DFT results

1. La<sub>4</sub>PtSn [#11]: r²SCAN magnetic moment per atom 0.0 μ_B/atom
2. ZrPdAl [#62]: r²SCAN magnetic moment per atom 0.2 μ_B/atom
3. NiPt2Ag [R3m]: r²SCAN magnetic moment per atom 0.3 μ_B/atom
4. La<sub>7</sub>GeN<sub>5</sub> [#63]: r²SCAN magnetic moment per atom 0.0 μ_B/atom
5. Y<sub>8</sub>SnBi<sub>5</sub> [#82]: r2SCAN+rVV10 magnetic moment per atom 0.4 μ_B/atom
6. C<sub>16</sub>H<sub>12</sub>Cl<sub>4</sub>CuN<sub>2</sub>O<sub>5</sub> [#2]: r2SCAN+rVV10 magnetic moment per atom 0.0 μ_B/atom
7. Ti<sub>4</sub>Co<sub>3</sub> [#148]: r²SCAN magnetic moment per atom 0.1 μ_B/atom
8. PuS [R-3m]: r²SCAN magnetic moment per atom 0.0 μ_B/atom
9. Rb<sub>3</sub>CeSc<sub>2</sub>Te<sub>6</sub> [#12]: r2SCAN+rVV10 magnetic moment per atom 0.1 μ_B/atom
10. Co2Ni3Pt4 [C2/m]: r²SCAN magnetic moment per atom 0.9 μ_B/atom
11. CuAuF<sub>6</sub> [#14]: r²SCAN magnetic moment per atom 0.0 μ_B/atom
12. TlCuI<sub>2</sub>Br<sub>6</sub> [#2]: r2SCAN+rVV10 magnetic moment per atom 0.0 μ_B/atom
13. AgMn<sub>2</sub>InTe<sub>4</sub> [#121]: r2SCAN+rVV10 magnetic moment per atom 0.0 μ_B/atom
14. Mo6Co6C [Fd-3m]: r²SCAN magnetic moment per atom 0.7 μ_B/atom
15. Fr<sub>3</sub>AmF<sub>8</sub> [#139]: r²SCAN magnetic moment per atom 0.3 μ_B/atom
16. MnCu<sub>5</sub>Al<sub>2</sub> [#123]: r²SCAN magnetic moment per atom 0.0 μ_B/atom